{"compound": "a free-standing (111) film of 5 cation layers cut from polar orthorhombic (Pca21) ZrO2", "system": "polar axis c, with 1 HCl taken up on each face per 46 Å² cell", "method": "r2SCAN+rVV10", "remark": "not checked against measurements", "energy of the crystal that it was cut from relative to the bulk monoclinic (P21/c) phase [meV per cation]": 34.8}
{"compound": "unsupported (001) nanosheet comprising 6 cationic layers of orthorhombic Pca21-Hf0.5Zr0.5O2", "system": "polar along c, alternating Hf/Zr cation planes, 26 Å² surface cell with 2 O per face exchanged for 2 F each, faces named after the polarization direction as cut", "method": "r2SCAN on r2SCAN+rVV10 geometries", "remark": "not checked against measurements", "energy of the crystal that it was cut from relative to the bulk monoclinic (P21/c) phase [meV per cation]": 55.3}
{"compound": "unsupported (001) nanosheet comprising 6 cationic layers of orthorhombic Pca21-HfO2", "system": "polar c axis, 1×2 supercell, 3 OH⁻ adsorbed on the positive surface and as many H⁺ on the negative surface per 52 Å² cell", "method": "HSE06 on r2SCAN+rVV10 geometries", "remark": "not checked against measurements", "energy of the crystal that it was cut from relative to the bulk monoclinic (P21/c) phase [meV per cation]": 72.4}